Compound	Symmetry	System	Method	Result	experimental value
GdMgZn2	Fm-3m, no. 225	-	DFT (r2SCAN)	crystal density 6.52 g/cm3; ΔE vs. competing phases -35 meV/atom; cohesive energy E_c 2.51 eV per atom; electronic DOS g(E_F) 0.33 per eV per atom	-
CaBiF7	P21212	-	DFT (r2SCAN)	crystal density 4.71 g/cm3; cohesive energy E_c 3.93 eV per atom	-
Sc2FeAlSi	Pmc21	-	DFT (r2SCAN)	crystal density 3.88 g/cm3; ΔE vs. competing phases 155 meV/atom; cohesive energy E_c 4.64 eV per atom; electronic DOS g(E_F) 0.64 per eV per atom	-
Na3RhF6	C2/m	-	DFT (r2SCAN)	crystal density 3.31 g/cm3; cohesive energy E_c 3.93 eV per atom	-
Tl2O (thallous oxide)	P42/nmc, no. 137	-	r²SCAN+rVV10	crystal density 9.46 g/cm3; ΔE vs. competing phases 99 meV/atom; cohesive energy E_c 3.10 eV per atom	Tl2O (R-3m): cohesive energy = 2.69 eV per atom (heats of formation); Tl2O (rhombohedral, R-3m): density = 10.36 g/cm³
scheelite-type KTcO4	I41/a	no spin	DFT (r2SCAN)	crystal density 3.31 g/cm3; cohesive energy E_c 4.93 eV per atom	-
CsAsF6 (cesium hexafluoroarsenate)	R-3m, no. 166	-	DFT (PBE)	crystal density 3.47 g/cm3; ΔE vs. competing phases -256 meV/atom; cohesive energy E_c 3.78 eV per atom	-
ScP (scandium phosphide)	F-43m, no. 216	-	DFT (r2SCAN)	crystal density 2.43 g/cm3; cohesive energy E_c 4.86 eV per atom	ScP (Fm-3m): density = 3.28 g/cm³ (X-ray), cohesive energy = 1062 kJ/mol (heats of formation)
cubic double perovskite Ba2LuOsO6	-	-	DFT (r2SCAN)	crystal density 8.55 g/cm3; cohesive energy E_c 6.14 eV per atom	-
Ce2ThBr10	I4/mmm	-	r²SCAN+U	crystal density 4.89 g/cm3; ΔE vs. competing phases 68 meV/atom	-
BaFe2OS2	Pmmn, no. 59	-	DFT (r2SCAN)	crystal density 4.43 g/cm3; ΔE vs. competing phases 6 meV/atom; cohesive energy E_c 4.85 eV per atom	-
ScPt2InAl	P42/mnm, no. 136	-	DFT (r2SCAN)	crystal density 10.81 g/cm3; ΔE vs. competing phases 183 meV/atom; cohesive energy E_c 5.17 eV per atom; electronic DOS g(E_F) 0.56 per eV per atom	-
ScPtGa4	Cmcm, no. 63	NM calculation	DFT (r2SCAN)	crystal density 8.35 g/cm3; cohesive energy E_c 4.12 eV per atom; electronic DOS g(E_F) 0.261 per eV per atom	-
YbBiO4	Fddd	-	DFT (r2SCAN)	crystal density 9.93 g/cm3; cohesive energy E_c 4.56 eV per atom	-
La6Mn4P4O7	P-4m2	-	DFT (r2SCAN)	crystal density 5.57 g/cm3; ΔE vs. competing phases 30 meV/atom; cohesive energy E_c 5.88 eV per atom	-
FeNi2Pt	P4/mmm	-	r²SCAN+rVV10	crystal density 12.61 g/cm3; ΔE vs. competing phases -20 meV/atom; cohesive energy E_c 5.45 eV per atom; electronic DOS g(E_F) 0.54 per eV per atom	-